Simulation summary

Compound, Space group, System, Functional, Remark, Result
rhombohedral GeTe, -, "Ar at an interstitial site, best-case growth conditions for incorporation, μ_Ar = 0 eV with the elemental standard state as zero", r2SCAN+rVV10 with HSE06 band edges, a lower state may be missing; not converged with the cell's size; not checked against measurements, energy of formation for net charge -1 with the electron chemical potential at the VBM 3.32 eV
baddeleyite-type HfO2, -, "Mg at an interstitial site, best-case growth conditions for incorporation, μ_Mg = -0.28 eV with the elemental standard state as zero", r2SCAN with HSE06 band edges, a lower state may be missing; not checked against measurements, energy of formation for net charge +2 with the electron chemical potential at the VBM -5.58 eV; formation energy ΔE_f with the Fermi level at the center of the bandgap 0.11 eV
bromellite (BeO), -, "B at an interstitial site, best-case growth conditions for incorporation, μ_B = 0 eV with the elemental standard state as zero", r2SCAN with HSE06 band edges, a lower state may be missing; an unsure finite-size correction; not checked against measurements, energy of formation for net charge -3 with the electron chemical potential at the VBM 30.89 eV
zinc blende SeZn, -, "H substituting for Se, dopant-favourable growth limit, (Δμ_H, Δμ_Se) = (-0.71, -1.7) eV with respect to the elements", r2SCAN with HSE06 band edges, not checked against measurements, energy of formation for net charge +1 with the electron chemical potential at the VBM 0.84 eV; energy of formation for net charge -1 with the electron chemical potential at the VBM 4.72 eV; energy of formation for net charge -2 with the electron chemical potential at the VBM 7.79 eV; formation energy ΔE_f with the Fermi level at the center of the bandgap 2.05 eV
ZnInGaO4, R3m, "Mn on Ga's site, in the growth that favours it most, with chemical potentials relative to the elements of -2.6 eV for Mn and -2.5 eV for Ga", r2SCAN with HSE06 band edges, a lower state may be missing; the defect may not keep this charge in a larger cell; an unsure finite-size correction; not checked against measurements, energy of formation for net charge +4 with the electron chemical potential at the VBM -0.51 eV
HfZrO4, P-1, "interstitial Li, an ordered alloy, in the growth that favours it most, with chemical potentials relative to the elements of -0.61 eV for Li", r2SCAN with HSE06 band edges, a lower state may be missing; not checked against measurements, energy of formation for net charge +1 with the electron chemical potential at the VBM -3.25 eV; formation energy ΔE_f with the Fermi level at the center of the bandgap -0.56 eV
AlAs4In3, "P-43m, cubic", "Fe substituting for In, alloy with ordered site occupancies, growth conditions best suited to forming the defect, μ_Fe − μ_Fe(elemental) = -0.02 eV, μ_In − μ_In(elemental) = -0.48 eV", r2SCAN+rVV10 with HSE06 band edges, not checked against measurements, energy of formation for net charge 0 with the electron chemical potential at the VBM 1.06 eV; energy of formation for net charge -1 with the electron chemical potential at the VBM 1.86 eV; energy of formation for net charge -2 with the electron chemical potential at the VBM 3.69 eV; formation energy ΔE_f with the Fermi level at the center of the bandgap 1.06 eV
tetragonal BaO3Ti, -, "Ge substituting for Ti, dopant-favourable growth limit, (Δμ_Ge, Δμ_Ti) = (0, -4.54) eV with respect to the elements", r2SCAN with HSE06 band edges, the perfect host is probably unstable at 0 K; not checked against measurements, energy of formation for net charge +2 with the electron chemical potential at the VBM 0.32 eV; energy of formation for net charge 0 with the electron chemical potential at the VBM 0.75 eV; energy of formation for net charge -2 with the electron chemical potential at the VBM 7.76 eV; formation energy ΔE_f with the Fermi level at the center of the bandgap 0.75 eV
zinc blende AsGa, -, "Cd substituting for Ga, dopant-favourable growth limit, (Δμ_Cd, Δμ_Ga) = (-0.23, -0.8) eV with respect to the elements", r2SCAN with HSE06 band edges, not checked against measurements, energy of formation for net charge -1 with the electron chemical potential at the VBM 1.01 eV; formation energy ΔE_f with the Fermi level at the center of the bandgap 0.33 eV
inverse spinel O4SnZn2, "P4122, tetragonal", "Si substituting for Zn, at the 4c position, 4 × O at ⟨d⟩ = 1.99 Å, under the growth limit most favourable to the dopant (Δμ_Si = -3.68 eV, Δμ_Zn = -0.48 eV, zero = pure element)", r2SCAN with HSE06 band edges + a hydrogenic model with r2SCAN's band mass, not checked against measurements, energy of formation for net charge +1 with the electron chemical potential at the VBM -1.12 eV; energy of formation for net charge 0 with the electron chemical potential at the VBM 2.12 eV
Al2MgO4 spinel, "Fd-3m, cubic", "In substituting for Mg, dopant-favourable growth limit, (Δμ_In, Δμ_Mg) = (0, -3.15) eV with respect to the elements", r2SCAN with HSE06 band edges, not checked against measurements, energy of formation for net charge +1 with the electron chemical potential at the VBM -3.27 eV; energy of formation for net charge 0 with the electron chemical potential at the VBM 2.61 eV; energy of formation for net charge -1 with the electron chemical potential at the VBM 9.14 eV; formation energy ΔE_f with the Fermi level at the center of the bandgap 0.33 eV
FeSi-type RuSi, "P213, cubic", "Ta at an interstitial site, best-case growth conditions for incorporation, μ_Ta = -0.8 eV with the elemental standard state as zero", r2SCAN with HSE06 band edges, an unsure finite-size correction; a lower state may be missing; not checked against measurements, energy of formation for net charge +2 with the electron chemical potential at the VBM 5.71 eV